DFT results

## orthorhombic ordered Mg0.5Zn0.5O (Pmc2_1), cerium dopant on a zinc site, an ordered alloy
r2SCAN results
Bader charge of the Ce atom (defect charge +2): 2.31 e
Bader charge of the Ce atom (defect charge +1): 2.01 e

## tetragonal ordered In0.5Al0.5P (P-4m2), cerium dopant on an aluminum site
r2SCAN results
Bader charge of the Ce atom (defect charge +1): 1.75 e
Bader charge of the Ce atom (defect charge 0): 1.68 e